crystal	system	method	remark	result
a free-standing (011) film of 8 cation layers cut from monoclinic (P21/c) Hf0.5Zr0.5O2	Hf and Zr in alternate planes, with 1 HCl taken up on each face per 38 Å² cell	r2SCAN on r2SCAN+rVV10 geometries	not checked against measurements	surface energy (mean of both faces, relative to the crystal and free HCl at 0 K) 0.50 J/m²; energy relative to the bulk monoclinic (P21/c) phase and free HCl at 0 K 147.6 meV per cation; energy change from the bare film (per HCl taken up, negative if favorable) -2.729 eV
antipolar Pbca ZrO2 (211) slab in vacuum (5 cation layers)	hkl in the 10.1 × 5.3 × 5.1 Å cell setting, NH-for-O substitution at 4 per 91 Å² on each face	r2SCAN+rVV10	not checked against measurements	surface energy (mean of both faces, relative to the crystal and free NH3 and H2O at 0 K) 2.24 J/m²; energy relative to the bulk monoclinic (P21/c) phase and free NH3 and H2O at 0 K 658.0 meV per cation; energy of the crystal that it was cut from relative to the bulk monoclinic (P21/c) phase 21.0 meV per cation; energy change from the bare film (per O replaced by NH, taking up NH3 and giving off H2O, negative if favorable) 1.075 eV
unsupported 7-cation-layer HfO2 (112) slab cleaved from the tetragonal P42/nmc phase	indices based on a 3.6 × 3.6 × 5.2 Å unit cell, bare surfaces	r2SCAN on r2SCAN+rVV10 geometries	not checked against measurements	surface energy (mean of both faces) 1.69 J/m²; magnitude of the difference between its faces' vacuum levels 0.00 eV